First-principles data

| compound | space group | method | energy of formation [eV/atom] |
|---|---|---|---|
| RbLiTaNbO6 | R3m | LDA | -2.85 |